Computed values

formula; system; theory; remark; result
Mo (110), bare; inhibitor layer of diethyl sulfide (bound by Et2S → C2H5S* + C2H5*), 1.54 nm² cell; RPBE//r2SCAN+rVV10; r2SCAN+rVV10 missed its lab check on layers' densities and losses; "reaction energy per added molecule (from 0 to 0.7 per nm²) -2.16 eV; reaction energy per added molecule (from 0.7 to 1.3 per nm²) -1.91 eV; reaction energy per added molecule (from 1.3 to 2 per nm²) -1.36 eV; reaction energy per added molecule (from 2 to 2.6 per nm²) -0.99 eV; reaction energy per added molecule (from 2.6 to 3.3 per nm²) 1.66 eV"
H transfer from H2O* to Me-amd* to form HMe-amd* and OH* on Ru(10-11); HMe-amd: N,N'-dimethylacetamidine, Me-amd: N,N'-dimethylacetamidinate; optB88-vdW//rev-vdW-DF2; the same calculation in rev-vdW-DF2 missed its lab check; activation barrier from the separately adsorbed reactants 0.43 eV